With PBE, we obtain for Be2 Mo1 (Fd$\bar{3}$m, cubic) (P = 9 GPa) a mean atomic volume of 10.0 Å³ per atom.

With PBEsol, we obtain for Hf1 Mo1 N2 (P$\bar{6}$m2, hexagonal) a mean atomic volume of 12.3 Å³ per atom.

With PET-OMat-S (machine-learned potential), we obtain for C7 Nb3 Ta2 V2 (R3m, rhombohedral) (uniaxial [0001] strain of -3%) a mean atomic volume of 10.6 Å³ per atom.

Calculations on Ta3Nb2C5 (C2/m) with PBEsol yield a mean atomic volume of 11.0 Å³ per atom.